Simulation summary

We ran HSE06 hybrid DFT on Al3GaSb2Bi2 (space group Fmm2) (remark: doubtful) and found that its mean electron effective mass is 0.11 electron masses. When Mg2Cu6B (space group Fm-3m) is calculated with r2SCAN meta-GGA, the density of states within about 0.2 eV of the Fermi level is 0.249 states/eV per atom. We ran HSEsol on BaSrCd4N4 (space group C2/m) and found that its volume is 16.6 Å³ per atom. We ran PBE0 on AsSeI (space group P21/m) and found that its theoretical band gap is 2.27 eV. When the Ba-La-Pd compound BaLaPd2 (space group P4/mmm) is calculated with r²SCAN+SOC, the formation energy is -0.70 eV per atom. When InGaB2As3Sb (space group Cm) is calculated with OFR2, the density of states within about 0.4 eV of the Fermi level is 0.071 states/eV per atom. We ran HSE06 hybrid DFT on Zn2Cd3S2Te3 (space group Imm2) and found that its theoretical smallest direct gap is 1.408 eV. We ran PET-OMAD-S (machine-learned potential) on Ga2Al2As3Sb (space group Cmm2) and found that its elastic Debye temperature is 312.6 K. We ran r2SCAN meta-GGA on ZrSi2-type hafnium digermanide and found that its density of states within about 0.2 eV of the Fermi level is 0.269 states/eV per atom. When Sc2AlN3 (space group C2/m) is calculated with DD-r²SCANH, the theoretical smallest direct gap is 2.552 eV. When BaSi2 (space group P4332) (+1% uniaxial strain along [001]) is calculated with GW (G0W0 from r²SCAN) (remark: doubtful), the theoretical band gap is 0.31 eV. Experimentally, unstrained BaSi2 (phase not stated) has a band gap of 1.3 eV (indirect, approximate). When the Ti-Zr compound Ti5Zr (space group P-62m) is calculated with EAM (force field), the volume is 18.6 Å³ per atom. We ran r2SCAN meta-GGA on K2TeBr4I2 (space group I4/m) and found that its volume is 37.4 Å³ per atom. When Au6CdAg (space group Cmmm) is calculated with r2SCAN meta-GGA, the density is 16.41 g/cm³, the mean distance to the nearest neighbour is 2.915 Å, the lattice constant a is 5.829 Å, the lattice constant b is 8.296 Å, the lattice constant c is 5.867 Å and the mean distance from the Cd site to its 12 nearest neighbours is 2.929 Å. When the V-Fe compound V2Fe (space group P-3m1) (at the lattice parameters of V2Ru) is calculated with PET-OMat-S (machine-learned potential) (remark: without LO-TO splitting), the highest zone-center phonon frequency is 253 cm⁻¹. We ran sX-LDA on γ-silicon nitride ((111) in-plane biaxial strain of +3%, no out-of-plane cell relaxation) and found that its theoretical smallest direct gap is 3.851 eV, its energy relative to the unstrained cell is 39.64 meV/atom and its mean in-plane stress, positive in tension is 25.46 GPa. When unstrained Si3N4 (γ, spinel, Fd-3m) is measured, the band gap is 5.05 eV (direct).